Calculations on Zn$_{6}$S$_{4}$TeSe (space group R3, rhombohedral) with PBE+D3 yield a hole effective mass (harmonic mean over directions) of 0.372 m0.